Computed values

* TaN [P-62m]: revTPSS calculated band gap 0.0 eV; vs expt.: band gap 0 eV (ε, hexagonal, a metal, no gap)
* monoclinic In2Na2SiS6 [Cc, #9]: DD-r2SCANH with spin-orbit coupling calculated band gap 4.4 eV; vs expt.: band gap 3.27 eV (monoclinic)
* NaCl-type SrO: DD-r2SCANH with spin-orbit coupling calculated band gap 6.1 eV; vs expt.: band gap 5.8 eV
* Ca6TiO8 [Fm-3m]: HSE06 calculated band gap 5.2 eV